* two-dimensional WSe2 monolayer, one impact of a neutral 15 eV Ar atom, at normal incidence, lateral offsets 0.51 Å from Se at the top and 1.48 Å from W 1.7 Å down from the top, surface at 0 K: r²SCAN molecular dynamics (remark: one trajectory, not a mean) end-of-run kinetic energy of the non-escaping atoms at t = 185 fs 5.34 eV, rise in the system's potential energy when the run ends at 185 fs 5.18 eV, total energy absorbed by the damping that represents the bulk at the final time of 185 fs 0.09 eV